Crystal & Case & Method & Remark & Free-surface segregation energy from an interstitial site in bulk Rh (negative if bound) (solute at its most stable site on either fracture surface) [eV] \\
\hline
N located at the Σ5 (001) twist grain boundary of fcc Rh & 1 solute atom per 0.72 nm² & r²SCAN & not checked against measurements & -2.35 \\